Simulation summary

formula & space group & system & functional & result \\
\hline
Bi$_5$S$_8$ & F$\bar{4}$3m & Bi$_\text{i}$ (q = 0), periodic cell with 26 atoms & GGA-PBEsol & density of states within about 0.4 eV of the Fermi level 0.131 states/eV per atom \\
monoclinic ZnAs$_2$ & - & Tl$_\text{Zn}$ (site 2 of 2), 12.5% Tl doping & DFT-LDA & computed gap between filled and empty levels 0.000 eV \\